We ran harmonic transition-state theory on optB88-vdW//rev-vdW-DF2 on H atom transfer from adsorbed CH3OH to the Si-terminated NbSi2(10-12) surface, leaving CH3O* (remark: the same calculation in rev-vdW-DF2 missed its lab check on barriers) and found that its log10 of the forward rate constant in s⁻¹ at 200 °C is 9.6, its log10 of the forward rate constant in s⁻¹ at 300 °C is 10.1, its log10 of the forward rate constant in s⁻¹ at 400 °C is 10.5, its common logarithm of the rate constant of the back reaction in s⁻¹ per site, at 300 °C and unit coverages is -1.7 and its log10 of the reactive sticking coefficient at 300 °C is -1.1.
When the reaction Ir(cyclo[CCHCHCHCH])* → Ir* + cyclo[CCHCHCHCH]* on Si-terminated IrSi(011) (axes b < a < c) is calculated with harmonic transition-state theory on rev-vdW-DF2 (remark: this method missed its lab check on barriers; the saddle has no imaginary mode on a rigid slab), the log10 of the forward rate constant in s⁻¹ at 200 °C is -3.7, the log10 of the forward rate constant in s⁻¹ at 300 °C is -0.8, the log10 of the forward rate constant in s⁻¹ at 400 °C is 1.2 and the common logarithm of the rate constant of the back reaction in s⁻¹ per site, at 300 °C and unit coverages is 9.0.
We ran harmonic transition-state theory on RPBE//rev-vdW-DF2 on the reaction Mo(cyclo[CCHCHCHCH])CpCl2* → MoCpCl2* + cyclo[CCHCHCHCH]* on Mo(110) and found that its log10 of the forward rate constant in s⁻¹ at 200 °C is 2.7, its log10 of the forward rate constant in s⁻¹ at 300 °C is 4.5, its log10 of the forward rate constant in s⁻¹ at 400 °C is 5.7 and its common logarithm of the rate constant of the back reaction in s⁻¹ per site, at 300 °C and unit coverages is 5.0.
When *RhH(PF3)2 + *H → *Rh(PF3)2 + *H2 on Rh(111) is calculated with harmonic transition-state theory on optB88-vdW//rev-vdW-DF2 (remark: the same calculation in rev-vdW-DF2 missed its lab check on barriers; a bond is so stretched that an adsorbate may be little more than its pieces; a ligand is bound by another atom than usual; the barrier may be far too high, as the path may not begin at the reactant's lowest pose; no saddle was found on the path), the log10 of the forward rate constant in site⁻¹ s⁻¹ at 200 °C and unit coverages is 6.8, the log10 of the forward rate constant in site⁻¹ s⁻¹ at 300 °C and unit coverages is 8.7 and the log10 of the forward rate constant in site⁻¹ s⁻¹ at 400 °C and unit coverages is 9.6.
We ran harmonic transition-state theory on rev-vdW-DF2 on the reaction MoO2(NH)* → MoO2* + NH* on Mo/N-terminated β-Mo2N(001) (remark: this method missed its lab check on barriers) and found that its log10 of the forward rate constant in s⁻¹ at 200 °C is 3.0, its log10 of the forward rate constant in s⁻¹ at 300 °C is 4.7, its log10 of the forward rate constant in s⁻¹ at 400 °C is 6.0 and its common logarithm of the rate constant of the back reaction in s⁻¹ per site, at 300 °C and unit coverages is 0.9.
When the reaction TaNCl2* + H* → TaNCl* + HCl* on N-terminated ε-TaN(10-11) is calculated with harmonic transition-state theory on r²SCAN+rVV10//rev-vdW-DF2 (remark: the same calculation in rev-vdW-DF2 missed its lab check on barriers; only an estimate, as no saddle converged; a reactant or product has no intact minimum), the log10 of the forward rate constant in site⁻¹ s⁻¹ at 200 °C and unit coverages is -31.8, the log10 of the forward rate constant in site⁻¹ s⁻¹ at 300 °C and unit coverages is -24.0 and the log10 of the forward rate constant in site⁻¹ s⁻¹ at 400 °C and unit coverages is -18.5.
We ran harmonic transition-state theory on RPBE//rev-vdW-DF2 on the reaction SiCl3I* → SiCl3* + I* on Si-terminated hexagonal MoSi2(10-11) (remark: the reactant is unbound in this method, so this means little) and found that its log10 of the forward rate constant in s⁻¹ at 200 °C is 6.4, its log10 of the forward rate constant in s⁻¹ at 300 °C is 7.5 and its log10 of the forward rate constant in s⁻¹ at 400 °C is 8.3.
When the elementary step AlH(CH2CHCH2)* → AlH* + CH2CHCH2* on NiAl(110) with mixed Al/Ni termination is calculated with harmonic transition-state theory on rev-vdW-DF2 (remark: this method missed its lab check on barriers), the log10 of the forward rate constant in s⁻¹ at 200 °C is 5.0, the log10 of the forward rate constant in s⁻¹ at 300 °C is 6.1, the log10 of the forward rate constant in s⁻¹ at 400 °C is 7.0 and the common logarithm of the rate constant of the back reaction in s⁻¹ per site, at 300 °C and unit coverages is 9.6.
We ran harmonic transition-state theory on r²SCAN+rVV10//rev-vdW-DF2 on the reaction CH3C* → CH3* + C* on Sc/Si-terminated ScSi(010) (axes c < a < b) (remark: the same calculation in rev-vdW-DF2 missed its lab check on barriers) and found that its log10 of the forward rate constant in s⁻¹ at 200 °C is -1.9, its log10 of the forward rate constant in s⁻¹ at 300 °C is 0.8 and its log10 of the forward rate constant in s⁻¹ at 400 °C is 2.8.
When scission of surface-bound CH2C(O)CHCCHC into surface-bound CCHCCHCO and CH2 on Ir(111) is calculated with harmonic transition-state theory on rev-vdW-DF2 (remark: this method missed its lab check on barriers), the log10 of the forward rate constant in s⁻¹ at 200 °C is 1.5, the log10 of the forward rate constant in s⁻¹ at 300 °C is 3.7, the log10 of the forward rate constant in s⁻¹ at 400 °C is 5.2 and the common logarithm of the rate constant of the back reaction in s⁻¹ per site, at 300 °C and unit coverages is 3.8.
We ran harmonic transition-state theory on r²SCAN+rVV10//rev-vdW-DF2 on the surface reaction Ti(NH3)F3(ads) → Ti(NH2)(HF)F2(ads) on TiN(100) with N/Ti termination (remark: the same calculation in rev-vdW-DF2 missed its lab check on barriers; no saddle, and the path may rise further) and found that its log10 of the forward rate constant in s⁻¹ at 200 °C is -1.7, its log10 of the forward rate constant in s⁻¹ at 300 °C is 0.9, its log10 of the forward rate constant in s⁻¹ at 400 °C is 2.6 and its 300 °C reverse rate constant, log10(k/s⁻¹) is 13.0.
We ran harmonic transition-state theory on optB88-vdW//rev-vdW-DF2 on the elementary step cyclo[C(O)CCHCHCHCHCHCH]* + O* -> cyclo[C(O)CCCHCHCHCHCH]* + OH* on the Cu(111) surface (remark: the same calculation in rev-vdW-DF2 missed its lab check on barriers) and found that its log10 of the forward rate constant in site⁻¹ s⁻¹ at 200 °C and unit coverages is 2.2, its log10 of the forward rate constant in site⁻¹ s⁻¹ at 300 °C and unit coverages is 4.3, its log10 of the forward rate constant in site⁻¹ s⁻¹ at 400 °C and unit coverages is 5.8 and its common logarithm of the rate constant of the back reaction in s⁻¹ per site, at 300 °C and unit coverages is 4.5.
We ran harmonic transition-state theory on rev-vdW-DF2 on Cl atom transfer from adsorbed AlCl3F to the Al-terminated Al3Ta(110) surface, leaving AlCl2F* (remark: this method missed its lab check on barriers) and found that its log10 of the forward rate constant in s⁻¹ at 200 °C is 12.3, its log10 of the forward rate constant in s⁻¹ at 300 °C is 12.3, its log10 of the forward rate constant in s⁻¹ at 400 °C is 12.3 and its common logarithm of the rate constant of the back reaction in s⁻¹ per site, at 300 °C and unit coverages is 10.8.
When the reaction CH3C(C)CH2* → CH3C(C)CH* + H* on Al-terminated RuAl(100) is calculated with harmonic transition-state theory on optB88-vdW//rev-vdW-DF2 (remark: the same calculation in rev-vdW-DF2 missed its lab check on barriers), the log10 of the forward rate constant in s⁻¹ at 200 °C is 0.4, the log10 of the forward rate constant in s⁻¹ at 300 °C is 2.6, the log10 of the forward rate constant in s⁻¹ at 400 °C is 4.2 and the common logarithm of the rate constant of the back reaction in s⁻¹ per site, at 300 °C and unit coverages is 4.4.
When H atom transfer from adsorbed CNH2 to the Si-terminated CoSi2(111) surface, leaving CNH* is calculated with harmonic transition-state theory on r²SCAN+rVV10//rev-vdW-DF2 (remark: the same calculation in rev-vdW-DF2 missed its lab check on barriers), the log10 of the forward rate constant in s⁻¹ at 200 °C is 1.5, the log10 of the forward rate constant in s⁻¹ at 300 °C is 3.5, the log10 of the forward rate constant in s⁻¹ at 400 °C is 5.0 and the common logarithm of the rate constant of the back reaction in s⁻¹ per site, at 300 °C and unit coverages is 1.3.
When scission of surface-bound Pt(CH2CHCH2)(CH2CCH2) into surface-bound Pt(CH2CHCH2) and CH2CCH2 on Pt(111) is calculated with harmonic transition-state theory on r²SCAN+rVV10//rev-vdW-DF2 (remark: the same calculation in rev-vdW-DF2 missed its lab check on barriers; the saddle has no imaginary mode on a rigid slab), the log10 of the forward rate constant in s⁻¹ at 200 °C is 10.1, the log10 of the forward rate constant in s⁻¹ at 300 °C is 10.5, the log10 of the forward rate constant in s⁻¹ at 400 °C is 10.9 and the common logarithm of the rate constant of the back reaction in s⁻¹ per site, at 300 °C and unit coverages is 9.0.
When bond scission in adsorbed SiBrCl2 yielding SiCl2* + Br* on the Si/Ti-terminated (131) plane of the C54 polymorph of TiSi2 (Miller indices for a < b < c) is calculated with harmonic transition-state theory on r²SCAN+rVV10//rev-vdW-DF2 (remark: the same calculation in rev-vdW-DF2 missed its lab check on barriers), the log10 of the forward rate constant in s⁻¹ at 200 °C is 12.1, the log10 of the forward rate constant in s⁻¹ at 300 °C is 12.2, the log10 of the forward rate constant in s⁻¹ at 400 °C is 12.3 and the common logarithm of the rate constant of the back reaction in s⁻¹ per site, at 300 °C and unit coverages is 0.8.
When the SiH3CH3* → CH3* + SiH3* reaction on silicon-terminated MnP-type RhSi(011) (axes b < a < c) is calculated with harmonic transition-state theory on optB88-vdW//rev-vdW-DF2 (remark: the same calculation in rev-vdW-DF2 missed its lab check on barriers), the log10 of the forward rate constant in s⁻¹ at 200 °C is -6.6, the log10 of the forward rate constant in s⁻¹ at 300 °C is -3.3, the log10 of the forward rate constant in s⁻¹ at 400 °C is -0.9, the common logarithm of the rate constant of the back reaction in s⁻¹ per site, at 300 °C and unit coverages is -11.7 and the log10 of the reactive sticking coefficient at 300 °C is -15.1.
When Ru(C2H5)_ads → Ru_ads + C2H5_ads on ruthenium (10-15) is calculated with harmonic transition-state theory on RPBE//rev-vdW-DF2, the log10 of the forward rate constant in s⁻¹ at 200 °C is 8.7, the log10 of the forward rate constant in s⁻¹ at 300 °C is 9.5, the log10 of the forward rate constant in s⁻¹ at 400 °C is 10.1 and the common logarithm of the rate constant of the back reaction in s⁻¹ per site, at 300 °C and unit coverages is 9.8.
When the reaction CH2CHCHCCH2(a) → CH2CCHCCH2(a) + H(a) on PtSi(011), Si termination, b < a < c axis convention is calculated with harmonic transition-state theory on r²SCAN+rVV10//rev-vdW-DF2 (remark: the same calculation in rev-vdW-DF2 missed its lab check on barriers), the log10 of the forward rate constant in s⁻¹ at 200 °C is -6.0, the log10 of the forward rate constant in s⁻¹ at 300 °C is -2.7, the log10 of the forward rate constant in s⁻¹ at 400 °C is -0.4, the common logarithm of the rate constant of the back reaction in s⁻¹ per site, at 300 °C and unit coverages is 1.5 and the log10 of the reactive sticking coefficient at 300 °C is 0.0.
When the elementary step CH2* → CH* + H* at the Al/Ir-terminated (110) surface of IrAl is calculated with harmonic transition-state theory on rev-vdW-DF2 (remark: this method missed its lab check on barriers), the log10 of the forward rate constant in s⁻¹ at 200 °C is 7.9, the log10 of the forward rate constant in s⁻¹ at 300 °C is 8.8, the log10 of the forward rate constant in s⁻¹ at 400 °C is 9.5 and the common logarithm of the rate constant of the back reaction in s⁻¹ per site, at 300 °C and unit coverages is 5.6.
When formation of cyclo[C(CH2CH3)CH2CH2CH2CH]* and H* from cyclo[C(CH2CH3)CH2CH2CH2CH2]* on the Ni(111) facet is calculated with harmonic transition-state theory on rev-vdW-DF2 (remark: this method missed its lab check on barriers), the log10 of the forward rate constant in s⁻¹ at 200 °C is 11.0, the log10 of the forward rate constant in s⁻¹ at 300 °C is 11.3, the log10 of the forward rate constant in s⁻¹ at 400 °C is 11.6 and the common logarithm of the rate constant of the back reaction in s⁻¹ per site, at 300 °C and unit coverages is 5.1.
When the reaction Ni(dmap)* → Ni(CH3N(CH3)CH2C(CH3)O)* + H* on Ni/Si-terminated NiSi(010) (axes b < a < c) (dmap: 1-dimethylamino-2-propoxide) is calculated with harmonic transition-state theory on rev-vdW-DF2 (remark: this method missed its lab check on barriers; the barrier may be too low, as DFT didn't follow the whole path), the log10 of the forward rate constant in s⁻¹ at 200 °C is -1.1, the log10 of the forward rate constant in s⁻¹ at 300 °C is 1.4, the log10 of the forward rate constant in s⁻¹ at 400 °C is 3.2 and the common logarithm of the rate constant of the back reaction in s⁻¹ per site, at 300 °C and unit coverages is 2.5.
When the reaction dmap* → CH3N(CH3)CH2C(CH3)O* + H* on Ni-terminated δ-Ni2Si(100) (axes b < a < c) (dmap: 1-dimethylamino-2-propoxide) is calculated with harmonic transition-state theory on rev-vdW-DF2 (remark: this method missed its lab check on barriers), the log10 of the forward rate constant in s⁻¹ at 200 °C is 2.9, the log10 of the forward rate constant in s⁻¹ at 300 °C is 4.7, the log10 of the forward rate constant in s⁻¹ at 400 °C is 6.0 and the common logarithm of the rate constant of the back reaction in s⁻¹ per site, at 300 °C and unit coverages is 7.4.
When I atom transfer from adsorbed SiFI to the Si-terminated NiSi2(111) surface, leaving SiF* is calculated with harmonic transition-state theory on RPBE//rev-vdW-DF2 (remark: no saddle, as the path falls straight to the products), the log10 of the forward rate constant in s⁻¹ at 200 °C is 12.4, the log10 of the forward rate constant in s⁻¹ at 300 °C is 12.4, the log10 of the forward rate constant in s⁻¹ at 400 °C is 12.4 and the common logarithm of the rate constant of the back reaction in s⁻¹ per site, at 300 °C and unit coverages is 11.2.
We ran harmonic transition-state theory on RPBE//rev-vdW-DF2 on the transfer of one bromine atom from adsorbed Al(CH3CH(CH2)CH3)Br2 to the Al/Sc-terminated Al3Sc(111) surface leaving adsorbed Al(CH3CH(CH2)CH3)Br and found that its log10 of the forward rate constant in s⁻¹ at 200 °C is 11.3, its log10 of the forward rate constant in s⁻¹ at 300 °C is 11.4, its log10 of the forward rate constant in s⁻¹ at 400 °C is 11.5, its common logarithm of the rate constant of the back reaction in s⁻¹ per site, at 300 °C and unit coverages is 9.5 and its log10 of the reactive sticking coefficient at 300 °C is -0.4.